DFT results

When an O atom (bonded to 1 In, 1 Ga and 2 Zn; 2.95 Å from the defect) at interstitial H (charge -1; as H on metal; nearest metals Ga at 1.7 Å, Zn at 1.8 Å, Ga at 3.1 Å, In at 3.4 Å and In at 3.5 Å) in amorphous InGaZnO4 of low density (4.75 g/cm³) is calculated with DFT (r2SCAN) (remark: not checked against measurements; a learned potential made the glass; usually not the lowest form at this charge; without the cell's charged background, about 0.2 eV higher per unit of positive charge; with the core hole its sign may differ), the initial-state O 1s binding-energy shift (relative to its element's mean in the defect-free film) is -0.52 eV and the initial-state O 1s binding-energy shift (relative to the same atom without the defect) is -0.37 eV.